Within isotropic Eliashberg theory in PBEsol, Pb2La4Cl3 (P-3m1) is found to have a superconducting critical temperature T_c from the isotropic Eliashberg equations of 0.2 K.

Within r²SCAN, intrinsic part, bands filled at 300 K, NiAs-type scandium monotelluride is found to have a r²SCAN intrinsic SHC for a spin current polarized along its flow direction of 2 ħ/e S/cm and a spin-Hall conductivity (SHC) at the r²SCAN level of -33 ħ/e S/cm.

Within r²SCAN, intrinsic part, bands filled at 300 K, ReOsC (P63mc) is found to have a r²SCAN intrinsic SHC for a spin current polarized along its flow direction of 96 ħ/e S/cm and a spin-Hall conductivity (SHC) at the r²SCAN level of -209 ħ/e S/cm.

A (121)-oriented surface of orthorhombic perovskite SrNbO3 was studied in r2SCAN meta-GGA, where its surface formation energy equals 1.5 J/m².

Within r²SCAN+rVV10, a (10-1)-oriented surface of Al4SiO8 (P-1) is found to have an IP of 6.6 eV.

Ga7BN8 (Cm) was studied in r2SCAN meta-GGA, where its net spin moment equals 0.0 μ_B/atom.

α-mercury(I) molybdate (C2/c) (temperature: 300) was studied in HSE06+D3, where its maximum directional lattice thermal conductivity κ_lat at room temperature (BTE with HSE06 force constants) equals 3.56 W/m-K, its average isotopically pure lattice thermal conductivity at room temperature (BTE, HSE06) equals 1.96 W/m-K, its Γ_4ph/Γ_total of heat-carrying modes (300 K, BTE, HSE06) equals 18.9 %, its HSE06 BTE mean free path Λ_50 at 50% thermal conductivity accumulation at room temperature equals 19.3 nm, its phonon thermal conductivity along a at room temperature from the BTE with HSE06 force constants equals 2.00 W/m-K and its κ_L along b at room temperature (BTE, HSE06) equals 0.85 W/m-K.

Within Boltzmann equation in r²SCAN+U, MgV5O12 (P1) (remark: without scattering by spins) is found to have a r2SCAN+U Boltzmann-transport phonon thermal conductivity anisotropy factor (highest/lowest direction) at room temperature of 1.55, a minimum over directions of the lattice thermal conductivity κ_l at room temperature from Boltzmann transport using r2SCAN with a Hubbard U correction of 1.87 W/m-K, a r2SCAN+U BTE lattice thermal conductivity κ_lat at room temperature, averaged over x, y and z of 2.28 W/m-K and a κ_l,avg at room temperature and grain size d = 50 nm from r²SCAN+U of 1.8 W/m-K.